Bi2ReZr3Hf3 in P-62m, pair: Hf Zr | a learned potential, in random cells that it relaxed and DFT didn't | MLIP ordering energy (MLIP-relaxed cells, no DFT relaxation): 30 meV atom⁻¹
GaV3Ta2 in P6_3/mmc, pair: Ga V | a learned potential, in random cells that it relaxed and DFT didn't | MLIP ordering energy (MLIP-relaxed cells, no DFT relaxation): 17 meV atom⁻¹